bare amorphous InGaZnO4, Ru atom (bonded to 10 C, and to In of the surface) of intact adsorbed RuCp2, coverage 0.86 per nm²
functional: PBEsol ΔSCF on r²SCAN+rVV10 geometries
remark: its lab check passed, but had no case like this; one small patch, and a learned potential made the glass; its calibration, in a metal, may not carry over; a bond of the surface opens; less sure for a transition metal in a compound
core-level Ru 3d5/2 binding energy (from the vacuum level of the adsorbate-free surface, calibrated to one measured line): 287.24 eV

cubic TiC (Fm-3m, #225), interstitial Ni (Ni(i)) diffusion
functional: optB86b-vdW on r²SCAN geometries
remark: not checked against measurements
migration barrier (in all three dimensions): 1.42 eV
solution energy at the highest saddle (against bulk Ni): 6.46 eV

amorphous In-Ga-Zn oxide (In:Ga:Zn = 1:4:1), Ga atom (with a share of the trapped electrons; neighbours O at 1.82, 1.88 and 1.91 Å; nearest metal Ga at 2.63 Å; 1.57 Å from the defect) at an O vacancy (charge 0; the missing O was bonded to 1 In and 2 Ga; nearest metals Ga at 1.6 Å, Ga at 1.7 Å, In at 2.0 Å, Ga at 3.0 Å and Ga at 3.3 Å)
functional: HSE06 on r²SCAN geometries
remark: such values missed their lab check; a learned potential made the glass; the sign means little, as η is near 1
quadrupole coupling C_Q of ⁷¹Ga: -16.1 MHz
field-gradient asymmetry η: 0.98

O vacancy that has trapped two H in amorphous In–Ga–Zn oxide of composition In:Ga:Zn = 2:1:2
functional: HSE06
remark: a learned potential made the glass; not checked against measurements; a larger cell would probably lower r2SCAN's barrier at some sites
standard deviation over sites of the lowest single-hop barrier (charge 0, from two H on metals to one H on metal and a hydroxyl): 0.35 eV
standard deviation over sites of the lowest single-hop barrier (charge 0, from two H on metals to H2): 0.40 eV